{"formula": "TiNbS4", "sg": "P2/m", "xc": "r2SCAN+rVV10", "net magnetic moment μ [μB/atom]": 0.00}